Calculated properties

crystal, case, functional, principal ¹⁴N hyperfine value (smallest in size) [MHz], principal ¹⁴N hyperfine value (middle in size) [MHz], principal ¹⁴N hyperfine value (largest in size) [MHz], core-polarization part of the isotropic ¹⁴N hyperfine coupling [MHz]
2H-aluminum nitride, "Na-for-Al substitution (Na(Al)), charge 0, spin 1, about Cs symmetry, nucleus: N with 4 Al at 1.87 to 1.90 Å, 2.85 Å from the atom with the most spin, mean of 2 alike", HSE06, 0.36, 0.37, 4.75, -1.37